Relaxed structures from a DFT study of Ir(acac)3 adsorbed on Ir(111) precovered with 1.9 acac per nm²

They can include metastable forms and reference structures, such as a clean host or a free molecule. Learned potentials proposed many of the starting structures, and made any amorphous part.

A slab (C30H42Ir151O12), relaxed in rev-vdW-DF2 with the first 100 atoms held:
235
Lattice="13.643 0 0 -6.8215 11.8152 0 0 0 35" pbc="T T F"
Ir 1.364 0.788 6
Ir 4.093 0.788 6
Ir 6.821 0.788 6
Ir 9.55 0.788 6
Ir 12.279 0.788 6
Ir 0 3.151 6
Ir 2.729 3.151 6
Ir 5.457 3.151 6
Ir 8.186 3.151 6
Ir 10.914 3.151 6
Ir -1.364 5.514 6
Ir 1.364 5.514 6
Ir 4.093 5.514 6
Ir 6.822 5.514 6
Ir 9.55 5.514 6
Ir -2.729 7.877 6
Ir 0 7.877 6
Ir 2.729 7.877 6
Ir 5.457 7.877 6
Ir 8.186 7.877 6
Ir -4.093 10.24 6
Ir -1.364 10.24 6
Ir 1.364 10.24 6
Ir 4.093 10.24 6
Ir 6.822 10.24 6
Ir 0 0 8.228
Ir 2.729 0 8.228
Ir 5.457 0 8.228
Ir 8.186 0 8.228
Ir 10.914 0 8.228
Ir -1.364 2.363 8.228
Ir 1.364 2.363 8.228
Ir 4.093 2.363 8.228
Ir 6.822 2.363 8.228
Ir 9.55 2.363 8.228
Ir -2.729 4.726 8.228
Ir 0 4.726 8.228
Ir 2.729 4.726 8.228
Ir 5.457 4.726 8.228
Ir 8.186 4.726 8.228
Ir -4.093 7.089 8.228
Ir -1.364 7.089 8.228
Ir 1.364 7.089 8.228
Ir 4.093 7.089 8.228
Ir 6.821 7.089 8.228
Ir -5.457 9.452 8.228
Ir -2.729 9.452 8.228
Ir 0 9.452 8.228
Ir 2.729 9.452 8.228
Ir 5.457 9.452 8.228
Ir 0 1.575 10.456
Ir 2.729 1.575 10.456
Ir 5.457 1.575 10.456
Ir 8.186 1.575 10.456
Ir 10.914 1.575 10.456
Ir -1.364 3.938 10.456
Ir 1.364 3.938 10.456
Ir 4.093 3.938 10.456
Ir 6.822 3.938 10.456
Ir 9.55 3.938 10.456
Ir -2.729 6.301 10.456
Ir 0 6.301 10.456
Ir 2.729 6.301 10.456
Ir 5.457 6.301 10.456
Ir 8.186 6.301 10.456
Ir -4.093 8.665 10.456
Ir -1.364 8.665 10.456
Ir 1.364 8.665 10.456
Ir 4.093 8.665 10.456
Ir 6.821 8.665 10.456
Ir -5.457 11.027 10.456
Ir -2.729 11.027 10.456
Ir 0 11.027 10.456
Ir 2.729 11.027 10.456
Ir 5.457 11.027 10.456
Ir 1.364 0.788 12.684
Ir 4.093 0.788 12.684
Ir 6.821 0.788 12.684
Ir 9.55 0.788 12.684
Ir 12.279 0.788 12.684
Ir 0 3.151 12.684
Ir 2.729 3.151 12.684
Ir 5.457 3.151 12.684
Ir 8.186 3.151 12.684
Ir 10.914 3.151 12.684
Ir -1.364 5.514 12.684
Ir 1.364 5.514 12.684
Ir 4.093 5.514 12.684
Ir 6.822 5.514 12.684
Ir 9.55 5.514 12.684
Ir -2.729 7.877 12.684
Ir 0 7.877 12.684
Ir 2.729 7.877 12.684
Ir 5.457 7.877 12.684
Ir 8.186 7.877 12.684
Ir -4.093 10.24 12.684
Ir -1.364 10.24 12.684
Ir 1.364 10.24 12.684
Ir 4.093 10.24 12.684
Ir 6.822 10.24 12.684
Ir 0.009 0.003 14.914
Ir 2.724 0.012 14.936
Ir -1.341 2.353 14.943
Ir 4.081 2.357 14.887
Ir 6.814 2.38 14.892
Ir 9.558 2.374 14.926
Ir -2.724 4.723 14.897
Ir 0.002 4.724 14.901
Ir 2.736 4.713 14.9
Ir 5.46 4.719 14.943
Ir 8.179 4.74 14.906
Ir -1.386 7.074 14.897
Ir 1.359 7.103 14.901
Ir 4.1 7.084 14.906
Ir 6.815 7.086 14.894
Ir 9.554 7.067 14.908
Ir -2.728 9.447 14.866
Ir -5.452 9.453 14.878
Ir 0.003 9.457 14.923
Ir 2.723 9.474 14.922
Ir 5.459 9.479 14.886
Ir -1.357 11.808 14.898
Ir 1.363 11.81 14.9
Ir 10.918 0.016 14.955
Ir 1.362 2.372 14.973
Ir 8.149 1.571 17.032
Ir -0.02 6.318 17.045
Ir 2.723 6.342 17.038
Ir -4.053 8.633 17.04
Ir 6.792 8.658 17.015
Ir 2.733 1.54 17.13
Ir 5.468 1.549 17.052
Ir 10.897 1.593 17.12
Ir 6.805 3.926 17.125
Ir 9.495 3.938 17.061
Ir -1.358 3.952 17.107
Ir 5.399 6.303 17.11
Ir 8.141 6.355 17.133
Ir -1.408 8.629 17.069
Ir 1.364 8.646 17.13
Ir 4.108 8.683 17.06
Ir -5.393 10.939 17.147
Ir -2.706 11.007 17.054
Ir 2.753 11.014 17.125
Ir 0.023 1.571 17.153
Ir 4.068 3.85 17.16
Ir 1.354 4.022 17.186
Ir -0.027 11.006 17.195
Ir 5.517 11.068 17.221
Ir -2.756 6.251 17.288
C 3.37 3.425 19.143
C -1.81 4.141 19.129
H 2.677 5.438 19.148
H 7.183 9.464 19.143
O -0.029 1.02 19.237
O 10.918 1.891 19.201
O 2.887 2.064 19.178
O 7.208 3.947 19.166
C 2.234 4.415 19.18
O 9.512 4.406 19.186
C -2.893 5.247 19.176
C 7.867 6.292 19.235
O 5.47 6.553 19.213
C 7.545 10.515 19.155
O 2.447 11.272 19.232
C 6.364 11.447 19.192
O 1.168 8.642 19.285
C 0.081 10.789 19.321
H -4.204 8.617 19.399
C 1.263 11.661 19.516
H -0.938 4.513 19.671
C 8.047 4.823 19.694
H 8.645 6.879 19.727
C 11.352 2.895 19.805
C 6.572 6.757 19.782
H -0.803 11.218 19.812
H 0.533 6.428 19.907
C 0.4 9.454 19.852
H 4.95 4.595 19.993
H 4.949 10.07 20.028
C -4.914 10.573 19.975
H 8.686 1.822 20.086
H 6.923 1.527 20.224
H 5.166 2.844 20.186
C 4.43 3.657 20.2
C 1.261 4.438 20.243
H -1.747 6.671 20.229
C -4.109 9.339 20.23
C 7.919 1.085 20.347
H -3.05 9.604 20.339
C 5.344 11.072 20.258
H 4.494 11.76 20.26
C -2.698 6.147 20.386
H -3.466 6.913 20.51
Ir 1.481 1.553 20.6
O -4.484 11.582 20.617
C 0.824 5.776 20.748
O 0.784 3.425 20.851
H 6.404 8.538 20.946
C 6.49 7.451 21.116
H -1.146 8.722 21.126
H 3.973 3.707 21.201
C 8.091 4.617 21.211
H 1.693 6.265 21.224
H -4.461 8.879 21.171
C -0.117 9.108 21.222
C 11.332 2.829 21.303
H -2.624 5.572 21.327
H 5.814 11.061 21.256
H 8.05 0.796 21.41
H 8.378 3.581 21.429
H 0.012 5.683 21.479
H 11.077 1.817 21.638
H 7.079 4.775 21.613
H 5.575 7.137 21.638
H -1.328 3.119 21.698
H 10.587 3.542 21.687
H 8.786 5.304 21.71
H 7.371 7.269 21.743
H 0.502 8.332 21.688
H -0.163 9.999 21.864
O 0.143 1.027 22.019
O 2.917 1.952 21.954
C 2.785 1.757 23.215
C 0.394 1.026 23.278
H 4.848 1.371 23.632
H 5.567 11.546 23.739
H 4.374 3.063 23.824
C 1.621 1.343 23.878
C 4.045 2.028 23.998
C 12.857 0.645 24.134
H 12.097 1.441 24.088
H 1.676 1.256 24.962
H 3.906 1.867 25.073
H 13.141 0.489 25.181
